Calculations on Sc5HfN6 (010) (space group C2/m) (d_slab = 9.5 Å) with r2SCAN yield a density of states within about 0.2 eV of the Fermi level of 0.222 states/eV per atom.